{"formula": "TiMoC", "sg": "No. 160", "case": "(11-20) surface, 4.5 Å slab", "xc": "HSE06", "remark": "doubtful: it includes the strain energy of another functional's geometry", "surface energy per unit area [J m-2]": 3.28}
{"formula": "dipotassium ditelluride (KTe)", "sg": "No. 194", "case": "(11-20) surface, 5.6 Å slab", "xc": "r²SCAN", "surface energy per unit area [J m-2]": 0.23}